First-principles data

A substitutional S impurity at the Sb site in Al3SbAs2 (space group Imm2) (1-in-5 replacement) was studied in PBEsol, where its substitution energy E_sub equals -0.5 eV.
Within PBE+rVV10L, the (0001) surface of Hf3Sb (space group P63/mmc) (5.1 Å film) is found to have a DOS within ~0.2 eV of EF of 1.152 states/eV per atom.
The (100) facet of HfNi2Si2 (space group I4/mmm) (5.6 Å thin film) was studied in SevenNet-l3i5 (machine-learned potential), where its surface energy equals 1.8 J/m^2.
Ba2TiSnO6 (space group Fm-3m) was studied in SevenNet-l3i5 (machine-learned potential), where its heat of formation equals -2.6 eV atom⁻¹.
The (010) facet of InAlGa2S6 (space group Cm) (3.7 Å thin film) was studied in PBEsol, where its E_vac − E_CBM equals 4.3 eV.
A neutral vacant Mg site in magnesium diselenite (MgSe2O5) (space group Pbcn) (supercell size: 32 atoms, reference: pure elements) was studied in r2SCAN, where its E_form equals 8.7 eV.
CoPtGeSi (space group Pmc21) was studied in PBE (remark: doubtful: it includes the strain energy of another functional's geometry), where its heat of formation equals -0.5 eV atom⁻¹.
spinel Y2CdSe4 (space group Fd-3m) was studied in r2SCAN+rVV10 (remark: doubtful: it includes the strain energy of another functional's geometry), where its heat of formation equals -1.8 eV atom⁻¹.